Simulation summary

crystal	case	method	remark	effective correlation energy U [eV]
N occupying the oxygen site in underdense a-InGaZnO₄ (ρ = 5.24 g cm⁻³)	O site originally coordinated by two Ga at 1.82 and 1.89 Å and one Zn at 2.03 Å	HSE06 hybrid DFT	a learned potential made the glass; not checked against measurements, and a related check on crystals missed; a single hole may be bound too weakly; one site in one model	0.66